r2SCAN with semicore states run on a-InGaZnO4 obtained at a quenching rate of 3 K ps⁻¹, Zn atom (bonded to 4 O at 1.91 to 2.05 Å), pristine, quenched model 2 (remark: such values missed their lab check; a learned potential made the glass) finished: ⁶⁷Zn quadrupolar coupling constant C_Q = -18.0 MHz